Computed values

| compound | symmetry | system | functional | work function [eV] |
|---|---|---|---|---|
| Hf2Ni6Pt | C2/m | (26-1) surface, no spin | DFT (r2SCAN) | 4.23 |
| Y4N3 | R-3m | (01-18) surface | DFT (r2SCAN) | 2.35 |